Simulation summary

DFT-HSE06 gives cubic BaAu3Si in Pm-3m (remark: doubtful: it includes the strain energy of another functional's geometry) a relative total energy (I4mm phase taken as zero) of 59.07 meV atom⁻¹.